DFT results

Q: What does ωB97X-D3(BJ) give for the complex of Hf(SiCl3)F3 with HF resulting from gas-phase silyl group transfer between HfF4 and SiHCl3 (spin singlet)?
A: The separation of the hydrogen and fluorine atoms between which the reaction forms a bond is 0.98 Å and the bond order (Mayer) of the H–F bond formed on going from reactants to products is 0.78.

Task: estimate the hybrid DFT (HSE06) result for Ga on In's site next to a vacancy of In in bixbyite In2O3 [Ia-3] (on the In site with 6 O neighbours at a mean 2.19 Å and the In site with 6 O neighbours at a mean 2.19 Å, net spin 2 μB at charge +1 and 1 μB at charge 0) (remark: the same atoms are lower as another defect; the carrier changes its orbital on the way; such barriers missed their lab check, and real ones can be far lower).
Answer: classical barrier to electron trapping by the defect in charge state +1, from configuration-coordinate curves 0.10 eV and nonradiative electron capture barrier in the Marcus approximation, charge state +1 before capture 0.17 eV